DFT results

[DFT-r2SCAN] ZnInGaO4 in R3m, Ag on In's site (remark: the spin is unsure): local moment on the Ag atom (charge 0, in its PAW sphere) = 0.72 μB, local moment on the Ag atom (charge -1, in its PAW sphere) = 0.46 μB
[DFT-r2SCAN] 4H-silicon carbide in P63mc, Ag_Si, on the 2b site with 4 C neighbours at a mean 1.89 Å (remark: the spin is unsure; this charge state isn't settled): local moment on the Ag atom (charge +1, in its PAW sphere) = 0.30 μB